Simulation summary

Crystal  Symmetry  Case  experimental value  Theory  Remark  Result
Ge1 Mo1 Si3 V1  Amm2  -  -  MS2  -  electronic density of states near the Fermi level (within about 0.2 eV) 0.360 states/eV per atom
L10 NiFe  P4/mmm  +1.8% shear strain between [110] and [001]  unstrained Fe0.5Ni0.5 (alloy, Fm-3m): ordered moment 2.6 μB (for Fe, neutron diffraction and magnetometry)  PBEsol  -  electronic density of states near the Fermi level (within about 0.2 eV) 0.638 states/eV per atom; average Fermi velocity 4.547 10⁵ m/s; spin polarization ratio near the Fermi energy -31.64 %; maximum site-projected spin moment 2.532 μ_B; elastic strain energy 1.608 meV atom⁻¹; τ_shear 2.641 GPa
zincblende molybdenum mononitride  -  -  -  PBE+D3(BJ)  -  electronic density of states near the Fermi level (within about 0.2 eV) 1.024 states/eV per atom; average Fermi velocity 3.927 10⁵ m/s; total-energy difference E − E_P63mc 431.1 meV atom⁻¹
VSn2S6  P-3m1  at 3 GPa  -  LDA  -  electronic density of states near the Fermi level (within about 0.2 eV) 0.304 states/eV per atom; spin polarization ratio near the Fermi energy 75.17 %; maximum site-projected spin moment 1.072 μ_B
ordered Si0.5Sn0.5  Cm  +0.75% uniaxial strain along [010]  -  r2SCAN  -  electronic density of states near the Fermi level (within about 0.2 eV) 0.030 states/eV per atom; elastic strain energy 0.486 meV atom⁻¹; σ_uniaxial (tensile > 0) 0.781 GPa
Al1 Cd1  R-3m  on the lattice of MgAl  -  AM05  -  electronic density of states near the Fermi level (within about 0.2 eV) 0.341 states/eV per atom; average Fermi velocity 14.24 10⁵ m/s
Bi2 Co1 O6 Ru1  P4/mmm  -  -  LDA+U  -  electronic density of states near the Fermi level (within about 0.2 eV) 0.554 states/eV per atom; spin polarization ratio near the Fermi energy -45.22 %; maximum site-projected spin moment 2.866 μ_B
N2 Ta1 V1  P-6m2  -  -  WC  doubtful  electronic density of states near the Fermi level (within about 0.2 eV) 0.093 states/eV per atom
CuZr  Pm-3m  +1.5% biaxial strain in the (111) plane  -  PBEsol  -  electronic density of states near the Fermi level (within about 0.2 eV) 1.371 states/eV per atom; average Fermi velocity 2.995 10⁵ m/s; maximum site-projected spin moment 0.000 μ_B; elastic strain energy 4.186 meV atom⁻¹; ⟨σ_∥⟩ (tension positive) 2.854 GPa
Ag2 In1 Sn1  P4/mmm  +2% biaxial strain in the (001) plane  -  PBEsol  -  electronic density of states near the Fermi level (within about 0.2 eV) 0.357 states/eV per atom; average Fermi velocity 10.81 10⁵ m/s; ⟨σ_∥⟩ (tension positive) 1.292 GPa
Ge3Sn  P21/m  +1.6% biaxial strain in the (001) plane, other dimensions held  -  LDA  -  electronic density of states near the Fermi level (within about 0.2 eV) 0.099 states/eV per atom; elastic strain energy 5.649 meV atom⁻¹; ⟨σ_∥⟩ (tension positive) 2.230 GPa
Ba2 C1  R-3m  on the lattice of Ba2N  -  r2SCAN+D3(BJ)  doubtful  electronic density of states near the Fermi level (within about 0.2 eV) 0.919 states/eV per atom